DFT results

| Crystal | Space group | Method | Formation energy [eV per atom] |
|---|---|---|---|
| ZnWTe2Cl2 | P3m1, no. 156 | r²SCAN+D4 | -0.7 |